Computed values

| Formula | Space group | Case | Functional | Remark | Result | measured |
|---|---|---|---|---|---|---|
| Hf$_2$RhZn | Fm$\bar{3}$m | - | PBEsol | - | D(E) averaged from about 0.2 eV below to about 0.2 eV above E$_F$ 0.853 states/eV per atom; average Fermi velocity 3.848 10⁵ m/s; modulus of rigidity (Hill average) 30.74 GPa; E$_{Hill}$ 86.56 GPa; stiffness matrix element C11 190.7 GPa; stiffness matrix element C12 139.3 GPa | - |
| NiB | I4$_1$/amd | - | TM | - | E$_{form}$ -0.30 eV per atom | NiB (orthorhombic, Cmcm): formation enthalpy = -46.4 kJ/mol, or -0.24 eV/atom (298 K) |
| NbTaRuC | P$\bar{6}$m2 | - | HSEsol | - | volume per atom 13.4 Å^3/atom | - |
| C$_7$Ge$_4$Si | P3m1 | - | HSEsol+SOC | - | computed band gap E$_g$ 0.00 eV | - |
| LaFeAl$_4$Ge$_2$ | R$\bar{3}$m | - | HSE12 | - | volume per atom 19.3 Å^3/atom | - |
| Ta$_2$WCo | Fm$\bar{3}$m | with the lattice vectors of Ta$_2$WRu | mBEEF | - | D(E) averaged from about 0.2 eV below to about 0.2 eV above E$_F$ 0.551 states/eV per atom; average Fermi velocity 4.229 10⁵ m/s; spin polarisation in the vicinity of the Fermi level 46.05 %; largest atomic spin magnetic moment 1.493 Bohr magnetons | - |
| Ti2NbB2 | P4/mbm | - | r2SCAN | - | volume per atom 12.0 Å^3/atom | - |
| MgZrCu$_4$ | F$\bar{4}$3m | - | vdW-DF-C09 | - | D(E) averaged from about 0.2 eV below to about 0.2 eV above E$_F$ 0.441 states/eV per atom | - |
| Ag$_9$Li | P4/mmm | - | HSE06 | doubtful: it relaxed to a cell whose proportions differ from the given one's by over 8% | volume per atom 17.4 Å^3/atom | - |
| CdSnSeTe | R3m | - | PET-OMAD-S (machine-learned potential) | - | lowest Γ-point phonon frequency excluding acoustic modes (imaginary reported as negative) 15.49 cm^-1 | - |
| ordered Cd$_{0.6}$Hg$_{0.4}$S | R3m | uniaxial strain ∥ [0001]: -1% | PBEsol | - | E$_{strain}$ 0.519 meV/atom; uniaxial normal stress (compression negative) -0.663 GPa | - |
| CsAuZnTe$_2$ | Cmme | - | r²SCAN+D4 | - | orientationally averaged effective hole mass (harmonic average) 0.548 m_e | - |
| In4SnS3 | I4/mmm | on the lattice of In4GeS3 | PBEsol | - | D(E) averaged from about 0.2 eV below to about 0.2 eV above E$_F$ 0.249 states/eV per atom | - |
| InGa3PAs3 | Amm2 | - | PBEsol | without LO-TO splitting | maximum zone-center phonon frequency (no LO-TO splitting) 312 cm^-1 | - |
| rhombohedral KNbO$_3$ | - | - | HSE06 | - | lowest Γ-point phonon frequency excluding acoustic modes (imaginary reported as negative) 184.0 cm^-1 | - |
| Ti$_2$Ir$_2$RhPt$_3$ | Fmmm | - | r2SCAN | - | E$_{form}$ -0.85 eV per atom | - |